Computed values

DFT (r2SCAN) gives MgCuSn in P-62m a position of the reflectivity dip of 660 nm and a minimum reflectance of the dip of 67 %.
DFT (r2SCAN) gives Sc6Rh5Al in Immm a position of the reflectivity dip of 480 nm and a minimum reflectance of the dip of 31 %.
DFT (r2SCAN) predicts that TmPdZn in P-62m has a position of the reflectivity dip of 510 nm and a minimum reflectance of the dip of 45 %.
DFT (r2SCAN) predicts that Sr6Au5P in Immm has a position of the reflectivity dip of 430 nm and a minimum reflectance of the dip of 28 %.